{"compound": "hexagonal Y₃RhPd₂Sn₃", "space_group": "No. 189", "method": "r2SCAN", "mean imaginary part of the interband dielectric function from 800 to 2500 nm": 14}
{"compound": "hexagonal Hf₄ZnGeC₂", "space_group": "No. 187", "method": "r2SCAN", "mean imaginary part of the interband dielectric function from 800 to 2500 nm": 38}